1. hexagonal La2O3 (P-3m1), Sc on La's site, charge +1, spin 1/2, about Cs symmetry, nucleus: Sc with 4 O at 1.99 to 2.02 Å, part of the defect, 3.15 Å from the atom with the most spin: PBEsol on HSE06 geometries (remark: transition-metal guests' couplings missed their lab check) isotropic ⁴⁵Sc hyperfine coupling constant A_iso -3.05 MHz, anisotropic hyperfine constant b of ⁴⁵Sc (A∥ = a + 2b) -0.47 MHz
2. lone Ru adatom at an A step (square microfacet) of Ru(0001), with Ge at every third step-edge site: RPBE (remark: the same calculation in r2SCAN+rVV10 missed its lab check on barriers; functionals disagree on its spin; the added element's arrangement is assumed) step-descent barrier by exchange, from the upper step edge 0.557 eV, E_ES (exchange), descent saddle relative to terrace saddle 0.081 eV
3. tetragonal strontium titanium oxide (No. 140), Hg(Ti) defect, N↑ − N↓ equivalent to 1 μB at q = +1 and 0 μB at q = 0, higher-lying local minimum at q = +1: HISS (remark: one charge is never the lowest (negative U); depends on the cell's size; may include a distortion of the host itself) generalized coordinate change ΔQ, charge states +1/0 2.30 amu^½ Å, largest atom displacement on changing charge state, +1/0 0.16 Å
4. hydroxylated α-cristobalite SiO₂(101) (single silanols, 4.9 OH/nm²), band of the O-H stretch of OH bonded to Hf (the 2nd highest in wavenumber of 3 such; one mode per cell) at the reacting site before the step Hf-O-H* + Zr(NMe2)4 → Hf-O-Zr(NMe2)3* + HNMe2 (earlier: HfCl4 binds at O-H and loses Cl as HCl, then H2O replaces the grafted group's Cl with OH, releasing HCl (three times)), slab model with a cell area of 1.6 nm²: GGA-PBEsol (remark: not checked against measurements; rough, from few k-points) IR intensity per cell summed over both in-plane directions 140 km/mol
5. Al₈SbAs₇ (No. 216), Se(As) defect, ordered alloy, 24g site, CN = 4 (Al), mean bond 2.47 Å: HSE06 + a hydrogenic model with r2SCAN's band mass (remark: this method missed its lab check) (0/+1) donor level above the valence band 1.63 eV, (0/+1) donor level below the conduction band 0.03 eV
6. amorphous In-Ga oxide (In:Ga = 2:1), O atom (bonded to 3 Ga; 2.38 Å from the defect) at interstitial H (charge -1; as H on metal; nearest metals Ga at 1.8 Å, In at 1.9 Å, Ga at 2.5 Å, Ga at 2.9 Å and Ga at 3.1 Å): r²SCAN (remark: not checked against measurements; a learned potential made the glass; usually not the lowest form at this charge; without the cell's charged background, about 0.2 eV higher per unit of positive charge; with the core hole its sign may differ) initial-state chemical shift of the O 1s binding energy from its mean in the defect-free film 0.56 eV, initial-state O 1s core-level binding energy shift relative to the same atom in the defect-free structure -0.11 eV
7. In-Zn-O in the amorphous phase (In:Zn at. ratio 5:1), O atom (bonded to 4 In; 3.79 Å from the defect) at interstitial H (charge +1; as a hydroxyl; nearest metals In at 2.6 Å, In at 2.7 Å, In at 2.8 Å, In at 2.9 Å and In at 3.0 Å): r²SCAN (remark: not checked against measurements; a learned potential made the glass; without the cell's charged background, about 0.2 eV higher per unit of positive charge; with the core hole its sign may differ) initial-state chemical shift of the O 1s binding energy from its mean in the defect-free film 0.24 eV, initial-state O 1s core-level binding energy shift relative to the same atom in the defect-free structure 0.06 eV
8. amorphous 5:1:6 indium-gallium-zinc oxide, O atom (bonded to 2 In and 2 Zn; to 2 In and 1 Zn without the defect; 3.82 Å from the defect) at an O vacancy with one H 2.5 Å away (charge -1; as H on metal; the missing O was bonded to 2 In and 2 Zn; the metals nearest to the vacant site are In at 1.6 Å, In at 1.9 Å, In at 2.5 Å, Zn at 2.5 Å and Zn at 2.8 Å): r²SCAN (remark: not checked against measurements; a learned potential made the glass; it may ionize in a larger cell; metals trap two of the electrons, and in HSE06 such forms are almost never as stable as charge +1; includes a lasting rearrangement of the glass; without the cell's charged background, about 0.2 eV higher per unit of positive charge; with the core hole its sign may differ) initial-state chemical shift of the O 1s binding energy from its mean in the defect-free film -0.18 eV, initial-state O 1s core-level binding energy shift relative to the same atom in the defect-free structure 0.03 eV
9. C-type yttrium(III) oxide, Ni(Y) defect, at the Y site with 6 O neighbors (average distance 2.28 Å), spin moment 1 μB in the -2 charge state and 0 μB in the -3 charge state, with the -3 charge state in a metastable structure: HSE (remark: it has rearranged away from the named sites; one charge would lose its carrier to a band; the host itself traps this carrier about as well) (−3/−2) triple acceptor level above the valence band 5.68 eV, (−3/−2) triple acceptor level below the conduction band -0.02 eV
10. β-Si3N4(0001) with 6.0 NH2 and 6.0 NH per nm², reaction N-H* + Co(iPr-amd)2 → N-Co(iPr-amd)* + HiPr-amd (first ligand exchange; iPr-amd = N,N'-diisopropylacetamidinato), 1.50 nm² cell: HSE06-D3(BJ)//r2SCAN+rVV10 (remark: r2SCAN+rVV10 missed its lab check on barriers; a higher saddle may lie on the way) activation barrier relative to the adsorbed state 0.56 eV, reverse reaction barrier relative to the adsorbed product state 0.15 eV, overall reaction barrier, maximum energy rise from any state to a subsequent state, including product desorption 1.39 eV
11. Hf_Zn defect near the interface between amorphous HfO₂ and the amorphous InGaZn₄O₇ beneath it, interface 1, depth 4.1 Å into a-InGaZn₄O₇, 4 oxygen neighbors: HISS (remark: one site in one model; shallow levels aren't counted) Fermi-level-independent charge state in the band gap of amorphous InGaZn₄O₇ 2 e
12. GaAs (gallium(III) arsenide), V(As)-Sn(Ga) associate, charge +1, spin 1/2, about Cs symmetry, nucleus: Ga with 4 As at 2.45 to 2.46 Å, 4.13 Å from the atom with the most spin, mean of 2 alike: DD-PBE0 on HSE06 geometries (remark: this charge is never the stable one; the isotropic part lacks core polarization) ⁶⁹Ga isotropic hyperfine coupling 122 MHz, anisotropic part (A∥ − a_iso)/2 of the ⁶⁹Ga hyperfine interaction 5.57 MHz
13. HfO₂(-111) (monoclinic, hydroxylated, 2.3 terminal OH nm⁻² + 2.3 bridging OH nm⁻²), surface O atom (bonded to H and Hf, and to Si of the adsorbate; donating an H bond to O; 0.2 Å above the adsorbate-free surface's top heavy atom) beside intact adsorbed SiI4, θ = 0.76 nm⁻²: r2SCAN+rVV10 (remark: partly dissociated, with a bond stretched by over 18%; at best metastable, as a reacted form is lower) internuclear distance of the oxygen-hydrogen bond 0.99 Å, internuclear distance of the oxygen-hafnium bond 2.33 Å, bond length between surface O and adsorbate Si 1.69 Å, H···acceptor distance of the hydrogen bond donated to O 1.83 Å
14. AlN (aluminium nitride), Mg(Al)-Hf(Al) associate, charge -1, spin 1/2, about Cs symmetry, nucleus: Al with 4 N at 1.87 to 1.91 Å, 3.25 Å from the atom with the most spin: HSE (remark: the isotropic part lacks core polarization) aluminum-27 A-tensor principal value closest to zero 37.2 MHz, intermediate-magnitude principal value of the ²⁷Al hyperfine tensor 37.3 MHz, largest-magnitude principal value of the ²⁷Al hyperfine tensor 42.5 MHz
15. interstitial H near the interface of amorphous Al2O3 on SnO(001), 0.0 Å into SnO from interface 1, charge +1 configuration bonded to 1 O, charge -1 configuration bonded to 1 Sn: r2SCAN+rVV10 (remark: one site in one model; includes a wider rearrangement of the stack; the H stays a proton, with its electrons on the stack's own atoms; the same calculation in HSE06 missed its lab check) effective U for charge state 0 -0.50 eV
16. CH₃CH(CH₃)CH₃/NiAl(100) (Al-terminated): optB88-vdW//rev-vdW-DF2 (remark: the same calculation in rev-vdW-DF2 missed its lab check) E_ads (negative if bound) -0.45 eV, formation energy ΔE_f with respect to gaseous CH₄ and H₂ 1.45 eV
17. unsupported (10-10) nanosheet of 6 cation layers taken from the wurtzite polymorph of ZnO (P6_3mc), 2×1 cell, bare, 1 In on Zn sites and 1 N on O sites per 34 Å² cell, dopants in the middle layers: LDA on r2SCAN+rVV10 geometries (remark: not checked against measurements) solution energy (taking up bixbyite In2O3 and NH3 and giving off wurtzite ZnO and H2O) 1.996 eV per In, abs. change in face-to-face E_vac offset (doped vs. undoped) 0.01 eV
18. IrAl (No. 221), tantalum diffusion by exchange with a vacancy, Ir-site substitutional–vacancy pair, vacancy also on the Ir site: RPBE on r2SCAN geometries (remark: the same calculation in r2SCAN missed its lab check; an upper bound) Q at fixed vacancy concentration 4.28 eV
19. TS1 structure for attack of HF on Sc(OH)₂(H₂O)-NHSc(OH)₂(H₂O) (a molecular model of ScN) leading to Sc–N cleavage in water, 3 further explicit waters, etchant at 1 mol/L, a path on which the metal first binds the new group; at this point: Sc-F forms: ωB97M-V/SMD//B3LYP-D4 Sc-F Wiberg bond order (forming bond) 0.12
20. OsAl (No. 221), Co(Al) defect: PBEsol on r2SCAN geometries (remark: not checked against measurements) Co impurity formation energy, referenced to bulk Co and bulk Al 1.58 eV
21. aqueous cleavage of the Si-Si bond of Si(NH2)3-SiH3 (a cluster model of silicon-rich nitride) by water, pure water, 3 explicit water molecules added, via the associative pathway: ωB97M-V/C-PCM//B3LYP-D4 (remark: this method missed its lab check; the change with temperature is unreliable) log10 of the Eyring rate constant per bond (s⁻¹) in pure water at 80 °C -0.3, log10 of the Eyring rate constant per bond (s⁻¹) in pure water at 160 °C 0.6
22. Hhfac adsorbed on Ir(100), Hhfac: hexafluoroacetylacetone (enol): optB88-vdW//rev-vdW-DF2 (remark: the same calculation in rev-vdW-DF2 missed its lab check on binding energies) ΔG_ads (harmonic approximation, 200 °C, 10 Pa) -0.91 eV, ΔG_ads (harmonic approximation, 300 °C, 10 Pa) -0.59 eV, ΔG_ads (harmonic approximation, 400 °C, 10 Pa) -0.28 eV
23. a-HfO₂ on monolayer WS₂, O atom (bonded to 2 Hf at 1.89 to 2.07 Å with an angle of 144°; 0.0 Å from the defect's centre; 2.0 Å into the amorphous HfO2 from the interface) at an O dangling bond (backed by one Hf) (charge -1; 2.0 Å into the amorphous HfO2 from the interface) in a stack: HSE06 on HSE06+D3(BJ) geometries (remark: one small model of the interface) oxygen partial atomic charge (IAO scheme, ground state) -0.73 e
24. NbC (niobium(IV) carbide) (No. 225), Oᵢ defect, O kicks out one C and occupies its site, O₂ partial pressure of 1 bar, neglecting compound formation: r²SCAN (remark: not checked against measurements; the defect's cell may have distorted, which slightly raises its energy) log10 of the oxygen solubility (atoms per host atom) at 100 °C -21.3, log10 of the oxygen solubility (atoms per host atom) at 400 °C -13.2, log10 of the oxygen solubility (atoms per host atom) at 800 °C -9.3